DFT results

When Mg4Ag4Ga3 (C2/m) is calculated with r²SCAN, the mean Bader effective charge QB of Mg is 1.54 e, the mean Bader effective charge QB of Ag is -0.91 e and the mean Bader effective charge QB of Ga is -0.84 e. We ran r²SCAN on SrCu2Se2 (P-3m1) and found that its mean Bader effective charge QB of Sr is 1.45 e, its mean Bader effective charge QB of Cu is 0.37 e and its mean Bader effective charge QB of Se is -1.10 e. When Mg2ZnSe2S (Cmc21) is calculated with r²SCAN, the mean Bader effective charge QB of Mg is 1.66 e, the mean Bader effective charge QB of Zn is 0.92 e, the mean Bader effective charge QB of Se is -1.45 e and the mean Bader effective charge QB of S is -1.33 e. When Rb2GaPuBr6 (P21/c) is calculated with r²SCAN+U, the mean Bader effective charge QB of Rb is 0.87 e, the mean Bader effective charge QB of Ga is 0.70 e, the mean Bader effective charge QB of Pu is 1.93 e and the mean Bader effective charge QB of Br is -0.73 e. When Rh5Mg3Si2 (P4/mbm) is calculated with r²SCAN, the mean Bader effective charge QB of Mg is 1.61 e, the mean Bader effective charge QB of Rh is -1.39 e and the mean Bader effective charge QB of Si is 1.06 e. When IrP3O9 (Cc) is calculated with r²SCAN, the mean Bader effective charge QB of Ir is 1.69 e, the mean Bader effective charge QB of P is 3.90 e and the mean Bader effective charge QB of O is -1.49 e. When Ru2Nb5Ta (I4/mmm) is calculated with r²SCAN, the mean Bader effective charge QB of Ta is 0.02 e, the mean Bader effective charge QB of Nb is 0.55 e and the mean Bader effective charge QB of Ru is -1.38 e. We ran r²SCAN+rVV10 on BiPdSr (Pnma) and found that its mean Bader effective charge QB of Sr is 1.36 e, its mean Bader effective charge QB of Pd is -0.82 e and its mean Bader effective charge QB of Bi is -0.54 e. We ran r²SCAN on MgCa3Ba4 (P4/mmm) and found that its mean Bader effective charge QB of Ba is 0.71 e, its mean Bader effective charge QB of Ca is -0.55 e and its mean Bader effective charge QB of Mg is -1.18 e. We ran r²SCAN+rVV10 on C12H10Cl2N4Zn (C2/c) and found that its mean Bader effective charge QB of Zn is 1.21 e, its mean Bader effective charge QB of C is 0.36 e, its mean Bader effective charge QB of N is -1.36 e, its mean Bader effective charge QB of H is 0.13 e and its mean Bader effective charge QB of Cl is -0.71 e. We ran r²SCAN on MgAgAs (Pnma) and found that its mean Bader effective charge QB of Mg is 1.64 e, its mean Bader effective charge QB of Ag is -0.13 e and its mean Bader effective charge QB of As is -1.52 e. When AgSrGe2 (P21/m) is calculated with r²SCAN, the mean Bader effective charge QB of Sr is 1.39 e, the mean Bader effective charge QB of Ag is -0.31 e and the mean Bader effective charge QB of Ge is -0.54 e. When Ga6NbTi (P4/mmm) is calculated with r²SCAN, the mean Bader effective charge QB of Ti is 1.18 e, the mean Bader effective charge QB of Nb is 0.72 e and the mean Bader effective charge QB of Ga is -0.32 e. We ran r²SCAN+rVV10 on Bi2O2Se (C2/c) and found that its mean Bader effective charge QB of Bi is 1.70 e, its mean Bader effective charge QB of O is -1.24 e and its mean Bader effective charge QB of Se is -0.91 e. We ran r²SCAN on AlAuY2 (P4/mmm) and found that its mean Bader effective charge QB of Y is 1.58 e, its mean Bader effective charge QB of Au is -1.85 e and its mean Bader effective charge QB of Al is -1.32 e. We ran r²SCAN on Pd3Ni2Fe2 (C2/m) and found that its mean Bader effective charge QB of Fe is 0.68 e, its mean Bader effective charge QB of Ni is 0.02 e and its mean Bader effective charge QB of Pd is -0.47 e. When Cu2CaSrSi2 (P-3m1) is calculated with r²SCAN, the mean Bader effective charge QB of Sr is 1.38 e, the mean Bader effective charge QB of Ca is 1.43 e, the mean Bader effective charge QB of Cu is -0.62 e and the mean Bader effective charge QB of Si is -0.78 e. We ran r²SCAN+rVV10 on C26H16CuN4O4 (P-1) and found that its mean Bader effective charge QB of N is -1.30 e, its mean Bader effective charge QB of H is 0.11 e, its mean Bader effective charge QB of Cu is 1.15 e, its mean Bader effective charge QB of C is 0.28 e and its mean Bader effective charge QB of O is -1.23 e. We ran r²SCAN+rVV10 on C22H14O3 (P-1) and found that its mean Bader effective charge QB of C is 0.11 e, its mean Bader effective charge QB of H is 0.08 e and its mean Bader effective charge QB of O is -1.19 e. When PuCs2F6 (P-3m1) is calculated with r²SCAN+U, the mean Bader effective charge QB of Cs is 0.93 e, the mean Bader effective charge QB of Pu is 2.70 e and the mean Bader effective charge QB of F is -0.76 e. We ran r²SCAN on Zn3Pt4ScLa2 (P-4m2) and found that its mean Bader effective charge QB of La is 1.63 e, its mean Bader effective charge QB of Sc is 1.58 e, its mean Bader effective charge QB of Pt is -1.33 e and its mean Bader effective charge QB of Zn is 0.16 e. We ran r²SCAN on Sr2BiCmO6 (P21/c) and found that its mean Bader effective charge QB of Sr is 1.62 e, its mean Bader effective charge QB of Bi is 2.54 e, its average QTAIM charge on Cm is 2.10 e and its mean Bader effective charge QB of O is -1.31 e. When Ba2GaSbS5 (Pnma) is calculated with r²SCAN+rVV10, the mean Bader effective charge QB of Ba is 1.52 e, the mean Bader effective charge QB of Ga is 1.23 e, the mean Bader effective charge QB of Sb is 1.28 e and the mean Bader effective charge QB of S is -1.11 e. We ran r²SCAN on davemaoite (CaSiO3) (Pm-3m) and found that its mean Bader effective charge QB of Ca is 1.60 e, its mean Bader effective charge QB of Si is 3.36 e and its mean Bader effective charge QB of O is -1.65 e. We ran r²SCAN on SnRuNbLi (F-43m) and found that its mean Bader effective charge QB of Li is 0.83 e, its mean Bader effective charge QB of Nb is 0.92 e, its mean Bader effective charge QB of Ru is -1.47 e and its mean Bader effective charge QB of Sn is -0.29 e. When Pd3CoAg3O8 (C2/m) is calculated with r²SCAN+U, the mean Bader effective charge QB of Ag is 0.70 e, the mean Bader effective charge QB of Co is 1.50 e, the mean Bader effective charge QB of Pd is 1.27 e and the mean Bader effective charge QB of O is -0.92 e. We ran r²SCAN+rVV10 on La2PTe (R-3m) and found that its mean Bader effective charge QB of La is 1.60 e, its mean Bader effective charge QB of P is -1.87 e and its mean Bader effective charge QB of Te is -1.33 e. When Pd4Mg8La (I4/mmm) is calculated with r²SCAN, the mean Bader effective charge QB of La is 1.17 e, the mean Bader effective charge QB of Mg is 1.24 e and the mean Bader effective charge QB of Pd is -2.78 e. We ran r²SCAN on CuNiYLa (F-43m) and found that its mean Bader effective charge QB of La is 1.16 e, its mean Bader effective charge QB of Y is 1.50 e, its mean Bader effective charge QB of Ni is -1.45 e and its mean Bader effective charge QB of Cu is -1.21 e. When In2GeF6 (Fm-3m) is calculated with r²SCAN, the mean Bader effective charge QB of In is 0.97 e, the mean Bader effective charge QB of Ge is 2.77 e and the mean Bader effective charge QB of F is -0.78 e. We ran r²SCAN on MnPt5Zn2 (I4/mmm) and found that its mean Bader effective charge QB of Mn is 1.13 e, its mean Bader effective charge QB of Pt is -0.49 e and its mean Bader effective charge QB of Zn is 0.66 e. We ran r²SCAN+rVV10 on C10H14N2O3 (P-1) and found that its mean Bader effective charge QB of C is 0.16 e, its mean Bader effective charge QB of H is 0.12 e, its mean Bader effective charge QB of O is -0.79 e and its mean Bader effective charge QB of N is -0.43 e.